DFT results

amorphous In-Ga oxide (In:Ga = 2:1), In atom (bonded to 5 O; 2.82 Å from the defect) at an O vacancy (charge +2; the missing O was bonded to 4 In; nearest metals In at 2.3 Å, In at 2.4 Å, In at 2.5 Å, In at 2.8 Å and In at 3.0 Å) | r²SCAN (remark: not checked against measurements; a learned potential made the glass; without the cell's charged background, about 0.2 eV higher per unit of positive charge; with the core hole its sign may differ) | initial-state In 1s core-level shift (CLS) from the mean In binding energy in the defect-free film: 0.33 eV | initial-state chemical shift of the In 1s XPS binding energy from the same atom's defect-free value: 0.12 eV
InGaZnO₄ quenched into the amorphous state at 3 K ps⁻¹, In atom (with a share of the trapped electrons; neighbours O at 2.24, 2.29 and 2.39 Å; nearest metal Zn at 3.03 Å; 4.14 Å from the defect) at interstitial H (charge -1; as a hydroxyl; nearest metals Ga at 2.4 Å, Ga at 2.4 Å, Zn at 2.6 Å, Ga at 3.2 Å and Ga at 3.3 Å) | r²SCAN (remark: not checked against measurements; a learned potential made the glass; it may ionize in a larger cell; metals trap two of the electrons, and in HSE06 such forms are almost never as stable as charge +1; without the cell's charged background, about 0.2 eV higher per unit of positive charge; with the core hole its sign may differ) | initial-state In 1s core-level shift (CLS) from the mean In binding energy in the defect-free film: 0.11 eV | initial-state chemical shift of the In 1s XPS binding energy from the same atom's defect-free value: -0.23 eV
a-In–Ga–Zn–O with cation ratio In:Ga:Zn = 5:1:3, In atom (with a share of the trapped electrons; neighbours O at 2.19, 2.20 and 2.21 Å; nearest metal Zn at 2.75 Å; 4.07 Å from the defect) at interstitial H (charge -1; as a hydroxyl; nearest metals Zn at 2.6 Å, In at 2.6 Å, Ga at 2.6 Å, Zn at 2.6 Å and Ga at 2.7 Å) | r²SCAN (remark: not checked against measurements; a learned potential made the glass; it may ionize in a larger cell; metals trap two of the electrons, and in HSE06 such forms are almost never as stable as charge +1; includes a lasting rearrangement of the glass; without the cell's charged background, about 0.2 eV higher per unit of positive charge; with the core hole its sign may differ) | initial-state In 1s core-level shift (CLS) from the mean In binding energy in the defect-free film: 0.23 eV | initial-state chemical shift of the In 1s XPS binding energy from the same atom's defect-free value: -0.10 eV
a-In–Ga–Zn–O with cation ratio In:Ga:Zn = 2:1:3, In atom (bonded to 5 O; 3.03 Å from the defect) at an O vacancy holding two H (charge +2; as one H on metal and a hydroxyl; the missing O was bonded to 3 In and 1 Zn; nearest metals In at 2.1 Å, In at 2.1 Å, Zn at 2.5 Å, In at 2.6 Å and Zn at 3.2 Å) | r²SCAN (remark: not checked against measurements; a learned potential made the glass; without the cell's charged background, about 0.2 eV higher per unit of positive charge; with the core hole its sign may differ) | initial-state In 1s core-level shift (CLS) from the mean In binding energy in the defect-free film: 0.39 eV | initial-state chemical shift of the In 1s XPS binding energy from the same atom's defect-free value: 0.14 eV
a-In–Ga–Zn–O with cation ratio In:Ga:Zn = 3:1:1, In atom (neighbours O at 2.06, 2.13, 2.13, 2.14 and 2.19 Å; nearest metal In at 3.13 Å; 2.26 Å from the defect) at an O vacancy (charge +2; the missing O was bonded to 2 In and 1 Ga; nearest metals Ga at 2.1 Å, In at 2.2 Å, In at 2.3 Å, In at 3.2 Å and Zn at 3.3 Å) | r²SCAN (remark: not checked against measurements; a learned potential made the glass; includes a lasting rearrangement of the glass; without the cell's charged background, about 0.2 eV higher per unit of positive charge; with the core hole its sign may differ) | initial-state In 1s core-level shift (CLS) from the mean In binding energy in the defect-free film: 0.07 eV | initial-state chemical shift of the In 1s XPS binding energy from the same atom's defect-free value: 0.40 eV
amorphous In₂O₃ (a-In₂O₃), In atom (bonded to 6 O; 2.30 Å from the defect) at an O vacancy (charge 0; the missing O was bonded to 4 In; nearest metals In at 1.7 Å, In at 2.0 Å, In at 2.3 Å, In at 2.7 Å and In at 3.4 Å) | r²SCAN (remark: not checked against measurements; a learned potential made the glass; with the core hole its sign may differ) | initial-state In 1s core-level shift (CLS) from the mean In binding energy in the defect-free film: 0.43 eV | initial-state chemical shift of the In 1s XPS binding energy from the same atom's defect-free value: 0.12 eV
non-crystalline In-Zn oxide of metal composition In:Zn = 1:1, In atom (bonded to 5 O; to 4 O without the defect; 3.41 Å from the defect) at an O vacancy with one H 3.4 Å away (charge -1; as H on metal; the missing O was bonded to 3 In and 1 Zn; the metals nearest to the vacant site are Zn at 1.6 Å, In at 1.9 Å, In at 1.9 Å, In at 2.8 Å and In at 3.4 Å) | r²SCAN (remark: not checked against measurements; a learned potential made the glass; it may ionize in a larger cell; metals trap two of the electrons, and in HSE06 such forms are almost never as stable as charge +1; without the cell's charged background, about 0.2 eV higher per unit of positive charge; with the core hole its sign may differ) | initial-state In 1s core-level shift (CLS) from the mean In binding energy in the defect-free film: -0.47 eV | initial-state chemical shift of the In 1s XPS binding energy from the same atom's defect-free value: -0.47 eV
amorphous In-Ga-Zn oxide (In:Ga:Zn = 3:2:1), In atom (bonded to 5 O and 1 H; to 6 O without the defect; 2.24 Å from the defect) at an O vacancy holding two H (charge +2; as one H on metal and a hydroxyl; the missing O was bonded to 3 In and 1 Ga; nearest metals In at 2.1 Å, In at 2.2 Å, Ga at 2.4 Å, In at 2.4 Å and Ga at 3.7 Å) | r²SCAN (remark: not checked against measurements; a learned potential made the glass; without the cell's charged background, about 0.2 eV higher per unit of positive charge; with the core hole its sign may differ) | initial-state In 1s core-level shift (CLS) from the mean In binding energy in the defect-free film: 0.22 eV | initial-state chemical shift of the In 1s XPS binding energy from the same atom's defect-free value: 0.43 eV
a-In–Ga–Zn–O with cation ratio In:Ga:Zn = 2:1:2, In atom (bonded to 6 O; to 5 O without the defect; 2.73 Å from the defect) at an O vacancy holding one H (charge +1; as H on metal; the missing O was bonded to 2 In and 1 Zn; nearest metals In at 2.1 Å, Zn at 2.5 Å, Zn at 2.6 Å, In at 2.7 Å and Zn at 3.2 Å) | r²SCAN (remark: not checked against measurements; a learned potential made the glass; without the cell's charged background, about 0.2 eV higher per unit of positive charge; with the core hole its sign may differ) | initial-state In 1s core-level shift (CLS) from the mean In binding energy in the defect-free film: 0.37 eV | initial-state chemical shift of the In 1s XPS binding energy from the same atom's defect-free value: 0.07 eV
amorphous In-Zn oxide (In:Zn = 5:1), In atom (bonded to 6 O and 1 H; to 6 O without the defect; 2.06 Å from the defect) at an O vacancy holding one H (charge +1; as H on metal; the missing O was bonded to 3 In and 1 Zn; nearest metals In at 1.8 Å, In at 2.0 Å, Zn at 2.2 Å, In at 2.4 Å and In at 3.4 Å) | r²SCAN (remark: not checked against measurements; a learned potential made the glass; includes a lasting rearrangement of the glass; without the cell's charged background, about 0.2 eV higher per unit of positive charge; with the core hole its sign may differ) | initial-state In 1s core-level shift (CLS) from the mean In binding energy in the defect-free film: 0.24 eV | initial-state chemical shift of the In 1s XPS binding energy from the same atom's defect-free value: 0.33 eV
non-crystalline In-Zn oxide of metal composition In:Zn = 2:1, In atom (neighbours O at 2.05, 2.07, 2.09, 2.18 and 2.24 Å; nearest metal Zn at 2.90 Å; 2.28 Å from the defect) at an O vacancy (charge +2; the missing O was bonded to 4 In; nearest metals In at 2.1 Å, In at 2.3 Å, In at 2.5 Å, In at 2.6 Å and In at 3.3 Å) | r²SCAN (remark: not checked against measurements; a learned potential made the glass; without the cell's charged background, about 0.2 eV higher per unit of positive charge; with the core hole its sign may differ) | initial-state In 1s core-level shift (CLS) from the mean In binding energy in the defect-free film: -0.05 eV | initial-state chemical shift of the In 1s XPS binding energy from the same atom's defect-free value: 0.70 eV
a-In–Ga–Zn–O with cation ratio In:Ga:Zn = 2:3:1, In atom (bonded to 5 O; to 6 O without the defect; 2.54 Å from the defect) at an O vacancy (charge +2; the missing O was bonded to 3 In and 1 Ga; nearest metals In at 2.4 Å, In at 2.4 Å, In at 2.5 Å, Ga at 2.6 Å and Ga at 2.6 Å) | r²SCAN (remark: not checked against measurements; a learned potential made the glass; includes a lasting rearrangement of the glass; without the cell's charged background, about 0.2 eV higher per unit of positive charge; with the core hole its sign may differ) | initial-state In 1s core-level shift (CLS) from the mean In binding energy in the defect-free film: 0.43 eV | initial-state chemical shift of the In 1s XPS binding energy from the same atom's defect-free value: 0.34 eV
amorphous In-Ga-Zn oxide (In:Ga:Zn = 1:3:2), In atom (bonded to 6 O; 3.16 Å from the defect) at interstitial H (charge -1; as H on metal; nearest metals Ga at 1.6 Å, Zn at 1.8 Å, Ga at 3.1 Å, In at 3.2 Å and Ga at 3.3 Å) | r²SCAN (remark: not checked against measurements; a learned potential made the glass; usually not the lowest form at this charge; without the cell's charged background, about 0.2 eV higher per unit of positive charge; with the core hole its sign may differ) | initial-state In 1s core-level shift (CLS) from the mean In binding energy in the defect-free film: 0.20 eV | initial-state chemical shift of the In 1s XPS binding energy from the same atom's defect-free value: 0.15 eV
amorphous In-Ga oxide (In:Ga = 1:1), In atom (bonded to 5 O; 3.53 Å from the defect) at two interstitial H from a split H2 (charge 0; as one H on metal and a hydroxyl; the metals nearest to either H are In at 1.8 Å, Ga at 2.3 Å, In at 2.7 Å, In at 2.7 Å and In at 2.8 Å) | r²SCAN (remark: not checked against measurements; a learned potential made the glass; with the core hole its sign may differ) | initial-state In 1s core-level shift (CLS) from the mean In binding energy in the defect-free film: -0.08 eV | initial-state chemical shift of the In 1s XPS binding energy from the same atom's defect-free value: 0.04 eV
amorphous In-Ga-Zn oxide (In:Ga:Zn = 1:2:1), In atom (bonded to 5 O; 2.00 Å from the defect) at an O vacancy (charge +2; the missing O was bonded to 1 In and 3 Ga; nearest metals In at 2.0 Å, Ga at 2.3 Å, Ga at 2.3 Å, Ga at 2.6 Å and Ga at 3.4 Å) | r²SCAN (remark: not checked against measurements; a learned potential made the glass; includes a lasting rearrangement of the glass; without the cell's charged background, about 0.2 eV higher per unit of positive charge; with the core hole its sign may differ) | initial-state In 1s core-level shift (CLS) from the mean In binding energy in the defect-free film: 0.62 eV | initial-state chemical shift of the In 1s XPS binding energy from the same atom's defect-free value: 0.16 eV
non-crystalline In-Ga oxide of metal composition In:Ga = 3:1, In atom (bonded to 6 O; 2.72 Å from the defect) at an O vacancy (charge +2; the missing O was bonded to 3 In and 1 Ga; nearest metals In at 2.1 Å, Ga at 2.4 Å, In at 2.5 Å, In at 2.7 Å and Ga at 3.3 Å) | r²SCAN (remark: not checked against measurements; a learned potential made the glass; without the cell's charged background, about 0.2 eV higher per unit of positive charge; with the core hole its sign may differ) | initial-state In 1s core-level shift (CLS) from the mean In binding energy in the defect-free film: -0.10 eV | initial-state chemical shift of the In 1s XPS binding energy from the same atom's defect-free value: -0.08 eV
amorphous In-Ga-Zn oxide (In:Ga:Zn = 1:3:6), In atom (neighbours O at 2.11, 2.16, 2.17, 2.17 and 2.30 Å; H at 1.82 Å; nearest metal Zn at 3.16 Å; 1.82 Å from the defect) at interstitial H (charge -1; as H on metal; nearest metals In at 1.8 Å, Zn at 1.9 Å, Zn at 2.5 Å, Zn at 3.0 Å and Zn at 3.0 Å) | r²SCAN (remark: not checked against measurements; a learned potential made the glass; usually not the lowest form at this charge; without the cell's charged background, about 0.2 eV higher per unit of positive charge; with the core hole its sign may differ) | initial-state In 1s core-level shift (CLS) from the mean In binding energy in the defect-free film: -0.59 eV | initial-state chemical shift of the In 1s XPS binding energy from the same atom's defect-free value: -0.54 eV
a-In–Ga–Zn–O with cation ratio In:Ga:Zn = 1:1:4, In atom (with a share of the trapped electrons; neighbours O at 2.06, 2.09 and 2.13 Å; nearest metal Zn at 2.72 Å; 1.82 Å from the defect) at an O vacancy holding one H (charge -1; as H on metal; the missing O was bonded to 1 In and 2 Zn; nearest metals Zn at 1.6 Å, Zn at 1.8 Å, In at 1.8 Å, Zn at 2.8 Å and In at 2.9 Å) | r²SCAN (remark: not checked against measurements; a learned potential made the glass; metals trap two of the electrons, and in HSE06 such forms are almost never as stable as charge +1; without the cell's charged background, about 0.2 eV higher per unit of positive charge; with the core hole its sign may differ) | initial-state In 1s core-level shift (CLS) from the mean In binding energy in the defect-free film: -0.13 eV | initial-state chemical shift of the In 1s XPS binding energy from the same atom's defect-free value: -0.18 eV
amorphous In-Ga-Zn oxide (In:Ga:Zn = 4:1:1), In atom (bonded to 4 O and 1 H; to 5 O without the defect; 2.02 Å from the defect) at an O vacancy holding one H (charge -1; as H on metal; the missing O was bonded to 3 In; nearest metals In at 2.0 Å, In at 2.1 Å, In at 2.3 Å, In at 3.1 Å and In at 3.3 Å) | r²SCAN (remark: not checked against measurements; a learned potential made the glass; metals trap two of the electrons, and in HSE06 such forms are almost never as stable as charge +1; includes a lasting rearrangement of the glass; without the cell's charged background, about 0.2 eV higher per unit of positive charge; with the core hole its sign may differ) | initial-state In 1s core-level shift (CLS) from the mean In binding energy in the defect-free film: 0.49 eV | initial-state chemical shift of the In 1s XPS binding energy from the same atom's defect-free value: 0.46 eV
amorphous In-Ga-Zn oxide (In:Ga:Zn = 1:4:1), In atom (bonded to 5 O; 3.86 Å from the defect) at an O vacancy (charge +2; the missing O was bonded to 1 In and 2 Ga; nearest metals In at 1.8 Å, Ga at 2.2 Å, Ga at 2.5 Å, In at 3.2 Å and Ga at 3.5 Å) | r²SCAN (remark: not checked against measurements; a learned potential made the glass; includes a lasting rearrangement of the glass; without the cell's charged background, about 0.2 eV higher per unit of positive charge; with the core hole its sign may differ) | initial-state In 1s core-level shift (CLS) from the mean In binding energy in the defect-free film: 0.40 eV | initial-state chemical shift of the In 1s XPS binding energy from the same atom's defect-free value: 0.22 eV
amorphous In-Ga-Zn oxide (In:Ga:Zn = 10:1:1), In atom (bonded to 6 O; 3.23 Å from the defect) at an O vacancy with one H 3.6 Å away (charge -1; as H on metal; the missing O was bonded to 3 In and 1 Zn; the metals nearest to the vacant site are In at 1.7 Å, In at 2.0 Å, In at 2.3 Å, In at 3.5 Å and In at 3.9 Å) | r²SCAN (remark: not checked against measurements; a learned potential made the glass; it may ionize in a larger cell; metals trap two of the electrons, and in HSE06 such forms are almost never as stable as charge +1; without the cell's charged background, about 0.2 eV higher per unit of positive charge; with the core hole its sign may differ) | initial-state In 1s core-level shift (CLS) from the mean In binding energy in the defect-free film: -0.19 eV | initial-state chemical shift of the In 1s XPS binding energy from the same atom's defect-free value: -0.02 eV